Simulation summary

1. AuCuSn2 (Pnnm): PBE+D3 density of electronic states g(E) within roughly 0.2 eV on either side of the Fermi level 0.328 states/eV per atom
2. NbWSe4 (Cm, monoclinic): DFT-LDA density of electronic states g(E) within roughly 0.2 eV on either side of the Fermi level 0.505 states/eV per atom